Formula  Case  Functional  Remark  Result
oxygen-vacancy–nitrogen complex near the interface of an amorphous HfO$_{2}$ film on amorphous InGaZn$_{4}$O$_{7}$  2.7 Å into the amorphous InGaZn4O7 from interface 1  HSE  one site in one model; the glass itself may hold the carrier; the passivant doesn't stay bonded at the defect; the defect moves or rebonds away from this site; includes a wider rearrangement of the stack; an unsure charge correction; its depth differs with its charge; this method missed its lab check  transition level above valence band of amorphous InGaZn4O7 (+5/+4) 1.75 eV
Sn_Zn near the a-Al$_{2}$O$_{3}$/a-InGaZn$_{4}$O$_{7}$ interface  2.7 Å into the amorphous InGaZn4O7 from interface 2, at a site bonded to 4 O  TASK  one site in one model; the glass itself may hold the carrier; not converged with the cell's size; the same calculation in HSE06 missed its lab check  transition level above valence band of amorphous InGaZn4O7 (+2/0) 1.53 eV